P diffusion along the coincidence interface of Mo(001) with TiN(001), matched at 8:9 surface cells, rotated by 45°, TiN strained by -0.7% and -0.7%; GGA-PBEsol (remark: the same calculation in r2SCAN missed its lab check; an idealized interface); sum of migration energy along [010] and any defect formation energy 3.30 eV; sum of migration energy along [1̄00] and any defect formation energy 3.30 eV; change in diffusion activation energy from bulk to boundary (direction of lowest activation energy) -0.61 eV; difference between grain-boundary and bulk activation energies plus segregation energy (lowest-barrier direction) -3.05 eV
ruthenium (101̄0) surface, bare before adsorption, with 1.1 × 10¹⁴ Br atoms/cm² adsorbed, 0.92 nm² surface cell; r2SCAN+rVV10 (remark: from a provisional projection; r2SCAN+rVV10's magnetism here may be an artefact); initial-state average ICOHP of the back bonds to Ru left unbroken, for surface Ru that gains 1 added Br neighbors -1.64 eV; ⟨ICOHP⟩ of intact Ru–Ru backbonds, after modification, surface Ru with 1 added Br -1.56 eV
alpha-cristobalite SiO₂ (101) surface, single silanol coverage 4.9 /nm², reaction O-Ga(NMe2)2* + H → O-Ga(NMe2)* + HNMe2 (ligand's removal by a hydrogen atom; following O-H* + Ga(NMe2)3 → O-Ga(NMe2)2* + HNMe2; the grafted Ga is bonded to one O and one OH of the surface), 1.63 nm² surface cell; r2SCAN+rVV10 (remark: not checked against measurements; the saddle may be that of another motion); forward reaction barrier from the adsorbed state 0.12 eV; ΔE‡ measured from the infinitely separated reactants 0.01 eV; ΔE‡_rev (adsorbed products) 1.77 eV; energetic span δE, max(Ej − Ei) with state j after state i, desorption included 0.96 eV
F migration along the Σ5 (210)[001] symmetric tilt grain boundary in fcc Ir; r²SCAN (remark: this method missed its lab check); energy of the segregated solute minus that at its most stable site in bulk Ir -1.40 eV
first transition state in the aqueous cleavage of the Sn-O bond of Sn(CH3)2(OH)-OSn(OH)2CH3 (a cluster model of a tin-oxo resist) by H2O2 (keeping its O-O bond), 3 further explicit waters, etchant at 1 mol/L, a path on which the metal first binds the new group; at this point: Sn-O forms and H transfer; ωB97M-V/SMD//B3LYP-D4; Sn–O(leaving group) Wiberg bond index 0.44; IAO charge on the central Sn atom 1.72 e; IAO charge q(O) of the leaving atom -0.85 e; Wiberg bond order (WBO) of the forming tin–oxygen bond 0.24
a-SiO₂ (1 OH per 6 Si, Si₃₆O₇₅H₆ supercell), reaction Si-OH + CH3OH → Si-OCH3 + H2O of one molecule with one Si-OH bond, reaction at Si in 4-fold O coordination, cleaving a representative 1.61 Å bond to O that links 1 H and 1 Si at an angle of 127°; r2SCAN+rVV10 (remark: this method missed its lab check on reaction energies; the glass is a bond-switching model); change in Gibbs free energy for reaction plus byproduct release to the gas at 1 bar per gaseous species and 25 °C 0.25 eV; change in Gibbs free energy for reaction plus byproduct release to the gas at 1 bar per gaseous species and 400 °C 0.32 eV; change in Gibbs free energy for reaction plus byproduct release to the gas at 1 bar per gaseous species and 900 °C 0.42 eV
heavily cadmium-doped 3C-SiC (F-43m, doping concentration 1.5×10²¹ cm⁻³, 3.12% Si-site substitution), periodically doped with neutral impurities, r2SCAN cell parameters from before doping; r²SCAN (remark: not checked against measurements); average linear lattice strain if the cell were allowed to relax 0.518 %; solute lattice expansion coefficient (linear strain per solute number density) 3.43 Å3; calculated lattice-strain contribution to the doping-induced band gap change 0.010 eV
Ni3Si [Pm-3m], dissolved Ir, rich limits set by the pure elements or spontaneous vacancies, ignoring other compounds; PBEsol on r2SCAN geometries (remark: not checked against measurements); equilibrium activation energy for diffusion by the interstitial mechanism, relative to its most stable site (Ni-rich limit) 4.89 eV; equilibrium activation energy for diffusion by the interstitial mechanism, relative to its most stable site (Si-rich limit) 5.60 eV